| Crystal | Functional | Remark | Reaction energy from total electronic energies [eV] | Reaction free energy ΔG(T = 200 °C, p_i = 1 bar for each gas) [eV] | Reaction free energy ΔG(T = 300 °C, p_i = 1 bar for each gas) [eV] | Reaction free energy ΔG(T = 400 °C, p_i = 1 bar for each gas) [eV] |
|---|---|---|---|---|---|---|
| reaction Ir(CH2CHCHCH2)Cp(g) + 2 HCHO(g) → Ir(s) + 9/2 C2H2(g) + 2 CO(g) + 3 H2(g) | r2SCAN+rVV10//rev-vdW-DF2 | this method missed its lab check, putting depositions too far uphill | 10.36 | 4.78 | 3.80 | 2.82 |
| the reaction PtCl2(CO)2(g) + Si2H6(g) → PtSi(s) + SiCl2(g) + 2 CO(g) + 3 H2(g) | optB88-vdW//rev-vdW-DF2 | this method missed its lab check, putting depositions too far uphill | -0.58 | -3.18 | -3.67 | -4.15 |
| reaction 3 Rh(CH2CHCH2)3(g) + 4 SiH3N(CH3)2(g) → Rh3Si4(s) + 9 CH3CHCH2(g) + 4 CH3NCH2(g) + 7/2 H2(g) | RPBE//rev-vdW-DF2 | this method missed its lab check, putting depositions too far uphill | -7.23 | -14.60 | -16.07 | -17.53 |
| reaction MoCp(CO)2(NO)(g) + 2 O2(g) → Mo(s) + 7 CO(g) + 5/2 H2(g) + 1/2 N2(g) | optB88-vdW//rev-vdW-DF2 | this method missed its lab check, putting depositions too far uphill | -1.77 | -7.45 | -8.46 | -9.48 |